First-principles data

GGA-PBE predicts that the (110) surface of LiPd2Sn (Fm-3m) (4.5 Å film) (remark: doubtful) has an average DOS within approximately ±0.2 eV of the Fermi level of 0.424 states/eV per atom.
r²SCAN gives MnCo<sub>2</sub> (P-3m1) an average DOS within approximately ±0.2 eV of the Fermi level of 1.485 states/eV per atom and an average Fermi velocity of 2.977 10⁵ m/s.
GGA-PBE predicts that a (010) slab of FeNiB<sub>2</sub> (with a thickness of about 7 Å, orientation given in the ordered crystal's own axes) has an average DOS within approximately ±0.2 eV of the Fermi level of 0.546 states/eV per atom, a spin polarisation of the electronic states near the Fermi level of -16.07 % and a maximum site-projected spin moment of 2.180 Bohr magnetons.
vdW-DF-cx predicts that a NiPt(11-20) slab (P-6m2) (film 9.5 angstroms in thickness) has an average DOS within approximately ±0.2 eV of the Fermi level of 1.703 states/eV per atom, a spin polarisation of the electronic states near the Fermi level of -65.10 % and a maximum site-projected spin moment of 0.839 Bohr magnetons.